Computed values

r2SCAN's bands fitted to HSE06's (with spin-orbit coupling) run on Au2SbAsTe2 in Cc, monoclinic, temperature: 600, bands: hse06, carriers: electrons, doping: 19 finished: band gap of the bands used, in HSE06 with spin-orbit coupling = 0.47 eV
DFT (r2SCAN) run on Nb2Ni in Fmmm, (113) surface, no spin finished: work function = 4.57 eV